First-principles data

## quartz (SiO2) in P3_221, trigonal, C atom occupying an O lattice site complexed with Cu at an interstitial site, spin magnetic moments of 2 and 1 μB in charge states +1 and 0, respectively
HISS results
remark: the spin is unsure; such values missed their lab check
Franck–Condon relaxation energy in charge state +1 after a vertical transition from charge state 0: 1.13 eV
Franck–Condon relaxation energy in charge state 0 after a vertical transition from charge state +1: 1.42 eV

## c-BN, Co atom occupying a B lattice site, spin magnetic moments of 2 and 3 μB in charge states 0 and -1, respectively
r²SCAN results
remark: such values missed their lab check
Franck–Condon relaxation energy in charge state 0 after a vertical transition from charge state -1: 0.46 eV
mean number of phonons emitted (Huang–Rhys factor) on relaxing in charge state 0 from the charge -1 geometry: 4.4
effective harmonic phonon energy of the q = 0 potential energy curve in the 0/-1 configuration coordinate diagram: 88 meV
Franck–Condon relaxation energy in charge state -1 after a vertical transition from charge state 0: 0.49 eV
mean number of phonons emitted (Huang–Rhys factor) on relaxing in charge state -1 from the charge 0 geometry: 4.5
effective harmonic phonon energy of the q = -1 potential energy curve in the 0/-1 configuration coordinate diagram: 94 meV

## w-AlN, Mg atom occupying an Al lattice site complexed with an Al vacancy, spin magnetic moments of 2 and 3 μB in charge states 0 and -1, respectively
r²SCAN results
remark: the spin is unsure; may be a broken-symmetry spin state; such values missed their lab check
Franck–Condon relaxation energy in charge state 0 after a vertical transition from charge state -1: 0.40 eV
mean number of phonons emitted (Huang–Rhys factor) on relaxing in charge state 0 from the charge -1 geometry: 5.7
effective harmonic phonon energy of the q = 0 potential energy curve in the 0/-1 configuration coordinate diagram: 51 meV
Franck–Condon relaxation energy in charge state -1 after a vertical transition from charge state 0: 0.41 eV
mean number of phonons emitted (Huang–Rhys factor) on relaxing in charge state -1 from the charge 0 geometry: 5.8
effective harmonic phonon energy of the q = -1 potential energy curve in the 0/-1 configuration coordinate diagram: 52 meV

## monoclinic ZrO2 in P2_1/c, monoclinic, As atom occupying an O lattice site, 3-fold Zr-coordinated O site, mean distance 2.09 Å, total magnetic moment 0 μB for q = +5 and 1 μB for q = +4, metastable configuration for q = +4
r²SCAN results
remark: it has rearranged away from the named sites; one charge is never the lowest (negative U); such values missed their lab check
Franck–Condon relaxation energy in charge state +5 after a vertical transition from charge state +4: 2.14 eV
mean number of phonons emitted (Huang–Rhys factor) on relaxing in charge state +5 from the charge +4 geometry: 47
effective harmonic phonon energy of the q = +5 potential energy curve in the +5/+4 configuration coordinate diagram: 42 meV
Franck–Condon relaxation energy in charge state +4 after a vertical transition from charge state +5: 0.98 eV
mean number of phonons emitted (Huang–Rhys factor) on relaxing in charge state +4 from the charge +5 geometry: 41
effective harmonic phonon energy of the q = +4 potential energy curve in the +5/+4 configuration coordinate diagram: 19 meV

## cubic Y2O3 in Ia-3, cubic, Al atom occupying an Y lattice site, on Y bonded to 6 O at 2.28 Å on average, magnetization 1 μB per cell at charge +1 and 0 μB per cell at charge 0
r²SCAN results
remark: from an extrapolated curve; such values missed their lab check
Franck–Condon relaxation energy in charge state +1 after a vertical transition from charge state 0: 0.69 eV
mean number of phonons emitted (Huang–Rhys factor) on relaxing in charge state +1 from the charge 0 geometry: 17

## 4H-SiC, Si vacancy complexed with F at an interstitial site, h configuration on the Si sublattice, M(q = +1) = 0 μ_B, M(q = 0) = 1 μ_B
HSE results
remark: the same atoms are lower as another defect; the spin is unsure; such values missed their lab check
Franck–Condon relaxation energy in charge state +1 after a vertical transition from charge state 0: 0.30 eV
mean number of phonons emitted (Huang–Rhys factor) on relaxing in charge state +1 from the charge 0 geometry: 6.0
effective harmonic phonon energy of the q = +1 potential energy curve in the +1/0 configuration coordinate diagram: 40 meV
Franck–Condon relaxation energy in charge state 0 after a vertical transition from charge state +1: 0.38 eV
mean number of phonons emitted (Huang–Rhys factor) on relaxing in charge state 0 from the charge +1 geometry: 7.7
effective harmonic phonon energy of the q = 0 potential energy curve in the +1/0 configuration coordinate diagram: 42 meV

## beta-Ga2O3 in C2/m, Mo on Ga's site, on the Ga site with 6 O neighbours at a mean 2.00 Å, net spin 1 μB at charge +2 and 2 μB at charge +1
DD-r2SCAN results
remark: such values missed their lab check
Franck–Condon relaxation energy in charge state +2 after a vertical transition from charge state +1: 1.05 eV
mean number of phonons emitted (Huang–Rhys factor) on relaxing in charge state +2 from the charge +1 geometry: 21
effective harmonic phonon energy of the q = +2 potential energy curve in the +2/+1 configuration coordinate diagram: 44 meV
Franck–Condon relaxation energy in charge state +1 after a vertical transition from charge state +2: 1.09 eV
mean number of phonons emitted (Huang–Rhys factor) on relaxing in charge state +1 from the charge +2 geometry: 22
effective harmonic phonon energy of the q = +1 potential energy curve in the +2/+1 configuration coordinate diagram: 44 meV

## c-Si, Au substitutional
r2SCAN with HSE06 band edges results
remark: unreliable, as a larger cell changes the relaxation energy greatly
reorganization energy for electron capture by the q = +1 defect: 0.13 eV

## diamond (C), Be substitutional complexed with an O substitutional, spin magnetic moments of 1 and 0 μB in charge states +1 and 0, respectively
HISS results
remark: such values missed their lab check
Franck–Condon relaxation energy in charge state +1 after a vertical transition from charge state 0: 0.38 eV
mean number of phonons emitted (Huang–Rhys factor) on relaxing in charge state +1 from the charge 0 geometry: 3.5
effective harmonic phonon energy of the q = +1 potential energy curve in the +1/0 configuration coordinate diagram: 108 meV
Franck–Condon relaxation energy in charge state 0 after a vertical transition from charge state +1: 0.45 eV
mean number of phonons emitted (Huang–Rhys factor) on relaxing in charge state 0 from the charge +1 geometry: 3.5
effective harmonic phonon energy of the q = 0 potential energy curve in the +1/0 configuration coordinate diagram: 128 meV

## rutile (TiO2), Ga atom occupying a Ti lattice site, spin magnetic moments of 1 and 0 μB in charge states 0 and -1, respectively
DD-r2SCAN results
remark: depends on the cell's size; from an extrapolated curve; such values missed their lab check
Franck–Condon relaxation energy in charge state 0 after a vertical transition from charge state -1: 1.17 eV
mean number of phonons emitted (Huang–Rhys factor) on relaxing in charge state 0 from the charge -1 geometry: 35

## rhombohedral perovskite LaAlO3, Sr atom occupying a La lattice site, spin magnetic moments of 1 and 0 μB in charge states 0 and -1, respectively
HISS results
remark: from an extrapolated curve; such values missed their lab check
Franck–Condon relaxation energy in charge state 0 after a vertical transition from charge state -1: 1.14 eV
mean number of phonons emitted (Huang–Rhys factor) on relaxing in charge state 0 from the charge -1 geometry: 33

## alpha-Al2O3, As atom occupying an O lattice site, net magnetization 0 μB (q = +3), 1 μB (q = +2), metastable geometry for q = +3
HISS results
remark: it has rearranged away from the named sites; one charge is never the lowest (negative U); such values missed their lab check
Franck–Condon relaxation energy in charge state +3 after a vertical transition from charge state +2: 2.18 eV
mean number of phonons emitted (Huang–Rhys factor) on relaxing in charge state +3 from the charge +2 geometry: 45
effective harmonic phonon energy of the q = +3 potential energy curve in the +3/+2 configuration coordinate diagram: 43 meV
Franck–Condon relaxation energy in charge state +2 after a vertical transition from charge state +3: 2.49 eV
mean number of phonons emitted (Huang–Rhys factor) on relaxing in charge state +2 from the charge +3 geometry: 66
effective harmonic phonon energy of the q = +2 potential energy curve in the +3/+2 configuration coordinate diagram: 34 meV

## bixbyite In2O3 in Ia-3, As on O's site, net spin 0 μB at charge +3 and 1 μB at charge +2, in a metastable form at charge +3
r²SCAN results
remark: it has rearranged away from the named sites; a lower electronic state was found; one charge is never the lowest (negative U); from an extrapolated curve; such values missed their lab check
Franck–Condon relaxation energy in charge state +2 after a vertical transition from charge state +3: 1.50 eV

## InGaZnO4 in P2/m, monoclinic, In vacancy complexed with H at an interstitial site, cation-ordered model, 6-fold O-coordinated In site, mean neighbour distance 2.19 Å, spin moment 1 μB at charge -1 and 0 μB at charge -2
r²SCAN results
remark: from an extrapolated curve; such values missed their lab check
Franck–Condon relaxation energy in charge state -1 after a vertical transition from charge state -2: 0.43 eV
mean number of phonons emitted (Huang–Rhys factor) on relaxing in charge state -1 from the charge -2 geometry: 11

## ZrSiO4 in I4_1/amd, tetragonal, La atom occupying a Zr lattice site, spin magnetic moments of 2 and 1 μB in charge states +1 and 0, respectively
HISS results
remark: from an extrapolated curve; such values missed their lab check
Franck–Condon relaxation energy in charge state +1 after a vertical transition from charge state 0: 1.30 eV
mean number of phonons emitted (Huang–Rhys factor) on relaxing in charge state +1 from the charge 0 geometry: 29

## zinc-blende InP in F-43m, cubic, Ge atom occupying a P lattice site, spin magnetic moments of 1 and 0 μB in charge states 0 and -1, respectively
DD-r2SCAN results
remark: from an extrapolated curve; such values missed their lab check
Franck–Condon relaxation energy in charge state 0 after a vertical transition from charge state -1: 0.14 eV
mean number of phonons emitted (Huang–Rhys factor) on relaxing in charge state 0 from the charge -1 geometry: 9.1

## zinc-blende Si0.5Ge0.5, P atom occupying a Si lattice site complexed with a Si vacancy, alloy with ordered site occupancy, spin-only moment 0 μ_B at charge state +1, 1 μ_B at charge state 0
r²SCAN results
remark: the same atoms are lower as another defect; the spin is unsure; such values missed their lab check
Franck–Condon relaxation energy in charge state +1 after a vertical transition from charge state 0: 0.05 eV
mean number of phonons emitted (Huang–Rhys factor) on relaxing in charge state +1 from the charge 0 geometry: 5.0
effective harmonic phonon energy of the q = +1 potential energy curve in the +1/0 configuration coordinate diagram: 11 meV
Franck–Condon relaxation energy in charge state 0 after a vertical transition from charge state +1: 0.06 eV
mean number of phonons emitted (Huang–Rhys factor) on relaxing in charge state 0 from the charge +1 geometry: 5.8
effective harmonic phonon energy of the q = 0 potential energy curve in the +1/0 configuration coordinate diagram: 10 meV

## wurtzite ZnO in P6_3mc, hexagonal, F atom occupying an O lattice site complexed with a Zn vacancy, spin magnetic moments of 1 and 0 μB in charge states 0 and -1, respectively
HISS results
remark: such values missed their lab check
Franck–Condon relaxation energy in charge state 0 after a vertical transition from charge state -1: 0.92 eV
mean number of phonons emitted (Huang–Rhys factor) on relaxing in charge state 0 from the charge -1 geometry: 29
effective harmonic phonon energy of the q = 0 potential energy curve in the 0/-1 configuration coordinate diagram: 28 meV
Franck–Condon relaxation energy in charge state -1 after a vertical transition from charge state 0: 1.08 eV
mean number of phonons emitted (Huang–Rhys factor) on relaxing in charge state -1 from the charge 0 geometry: 29
effective harmonic phonon energy of the q = -1 potential energy curve in the 0/-1 configuration coordinate diagram: 34 meV

## monoclinic HfO2, W atom occupying a Hf lattice site complexed with H at an interstitial site, net magnetization 2 μB (q = -1), 1 μB (q = -2), metastable geometry for q = -1
r²SCAN results
remark: such values missed their lab check
Franck–Condon relaxation energy in charge state -1 after a vertical transition from charge state -2: 1.55 eV
mean number of phonons emitted (Huang–Rhys factor) on relaxing in charge state -1 from the charge -2 geometry: 65
effective harmonic phonon energy of the q = -1 potential energy curve in the -1/-2 configuration coordinate diagram: 21 meV
effective harmonic phonon energy of the q = -2 potential energy curve in the -1/-2 configuration coordinate diagram: 21 meV

## 2H-WSe2, Cl atom occupying a Se lattice site, spin magnetic moments of 0 and 1 μB in charge states +1 and 0, respectively
HISS results
remark: such values missed their lab check
Franck–Condon relaxation energy in charge state +1 after a vertical transition from charge state 0: 0.48 eV
mean number of phonons emitted (Huang–Rhys factor) on relaxing in charge state +1 from the charge 0 geometry: 18
effective harmonic phonon energy of the q = +1 potential energy curve in the +1/0 configuration coordinate diagram: 27 meV
Franck–Condon relaxation energy in charge state 0 after a vertical transition from charge state +1: 0.17 eV
mean number of phonons emitted (Huang–Rhys factor) on relaxing in charge state 0 from the charge +1 geometry: 11
effective harmonic phonon energy of the q = 0 potential energy curve in the +1/0 configuration coordinate diagram: 15 meV

## ordered Hf0.5Zr0.5O2 in Pc, monoclinic, Al atom occupying a Hf lattice site, spin magnetic moments of 2 and 1 μB in charge states +1 and 0, respectively
DD-r2SCAN results
remark: the same atoms are lower as another defect; from an extrapolated curve; such values missed their lab check
Franck–Condon relaxation energy in charge state +1 after a vertical transition from charge state 0: 1.16 eV
mean number of phonons emitted (Huang–Rhys factor) on relaxing in charge state +1 from the charge 0 geometry: 38

## zinc-blende GaAs in F-43m, As on Ga's site next to a vacancy of Ga, net spin 2 μB at charge +1 and 1 μB at charge 0
r²SCAN results
remark: the same atoms are lower as another defect; the spin is unsure; depends on the cell's size; such values missed their lab check
Franck–Condon relaxation energy in charge state +1 after a vertical transition from charge state 0: 0.07 eV
mean number of phonons emitted (Huang–Rhys factor) on relaxing in charge state +1 from the charge 0 geometry: 5.5
effective harmonic phonon energy of the q = +1 potential energy curve in the +1/0 configuration coordinate diagram: 10 meV
Franck–Condon relaxation energy in charge state 0 after a vertical transition from charge state +1: 0.09 eV
mean number of phonons emitted (Huang–Rhys factor) on relaxing in charge state 0 from the charge +1 geometry: 6.8
effective harmonic phonon energy of the q = 0 potential energy curve in the +1/0 configuration coordinate diagram: 12 meV

## β-Si3N4 in P63/m, vacancy of N next to interstitial H, on the N site with 3 Si neighbours at a mean 1.74 Å, net spin 0 μB at charge -2 and 1 μB at charge -3
r²SCAN results
remark: such values missed their lab check
Franck–Condon relaxation energy in charge state -2 after a vertical transition from charge state -3: 1.10 eV
mean number of phonons emitted (Huang–Rhys factor) on relaxing in charge state -2 from the charge -3 geometry: 20
effective harmonic phonon energy of the q = -2 potential energy curve in the -2/-3 configuration coordinate diagram: 48 meV
Franck–Condon relaxation energy in charge state -3 after a vertical transition from charge state -2: 0.92 eV
mean number of phonons emitted (Huang–Rhys factor) on relaxing in charge state -3 from the charge -2 geometry: 18
effective harmonic phonon energy of the q = -3 potential energy curve in the -2/-3 configuration coordinate diagram: 45 meV

## ordered Ga0.5Al0.5Sb in P-4m2, tetragonal, Rh atom occupying an Al lattice site, chemically ordered alloy
r2SCAN+rVV10 with HSE06 band edges results
remark: a lower state may be missing; unreliable, as a larger cell changes the relaxation energy greatly
reorganization energy for electron capture by the q = +1 defect: 0.21 eV
average phonon energy for electron capture in charge state +1: 14 meV